triclinic WNb4Ta2 (P-1) / r²SCAN / unscreened intraband plasma energy: 6.98 eV / lowest principal unscreened plasma frequency: 6.81 eV / energy of the lowest-lying plasmon: 14.03 eV / quasi-static Q_LSPR (−ε_1/ε_2) at 633 nm: 0.10 / α_s (opaque sample): 32 % / daylight transmission at 10 nm thickness: 24 %